Simulation summary

crystal; space group; system; method; remark; result; expt.
Sr₂ScNbO₆; Pmm2, No. 25; -; PBE; doubtful; orientationally averaged effective hole mass (harmonic average) 1.528 m₀; -
CaMgTe₂Se₈; I4̄, No. 82; on the lattice of CaMgW2Se8; AM05; -; N(E) within ~0.4 eV of E_F 0.478 states/eV per atom; -
ordered Sc₀.₆Al₀.₄N; R3̄m, No. 166; -4.5% biaxial strain in the (0001) plane; PBEsol; -; "E_strained − E_unstrained 77.01 meV atom⁻¹; mean biaxial stress (tension positive) -29.32 GPa"; -
Zr₃Ag₃Hg₂; Pmm2, No. 25; -; PET-OMat-S (machine-learned potential); -; V/N 20.6 Å³/atom; -
TiRhAl₂; R3̄m, No. 166; -; PBE; -; "calculated density 5.456 g cm⁻³; mean NN distance 2.652 Å; unit cell dimension a 2.897 Å; average distance from the Rh site to its 12 nearest neighbors 2.740 Å"; -
ordered Ga₀.₅Al₀.₅Ru; Fm3̄m, No. 225; -; PET-OMat-S (machine-learned potential); -; "polycrystalline P-wave velocity 5.946 km s⁻¹; polycrystalline shear wave velocity 3.181 km s⁻¹; θ_D^el 441.9 K"; -
Ta₂Mo; Fmmm, No. 69; -; PBEsol; -; "Poisson's ratio (Voigt–Reuss–Hill average) 0.357; polycrystalline P-wave velocity 4.636 km s⁻¹; polycrystalline shear wave velocity 2.188 km s⁻¹; θ_D^el 286.1 K"; -
MnFeSn₄; I422, No. 97; -; MACE-MPA-0 (machine-learned potential); -; formation energy -0.01 eV per atom; -
LaLuSc₂O₆; P3̄m1, No. 164; +1% biaxial strain in the (0001) plane, other dimensions held; r²SCAN; -; "mean NN distance 2.124 Å; shortest Sc–neighbor distance in the first coordination shell 2.032 Å; maximum distance from Sc to its first-shell neighbors 2.123 Å"; -
rubidium fluoride; P6₃/mmc, No. 194; -; GW (G₀W₀@PBE); -; calculated bandgap 8.12 eV; RbF (rocksalt, Fm-3m): band gap = 10.5 eV (80 K, direct, Γ15(3/2)-Γ1 interband threshold, optical absorption)
Pb₂HfSnO₆; P4/mmm, No. 123; at 5 GPa; LDA; -; calculated bandgap 2.38 eV; -
Bi₂MnAlO₆; Amm2, No. 38; -; r²SCAN; -; magnetic moment per atom 0.40 Bohr magnetons per atom; -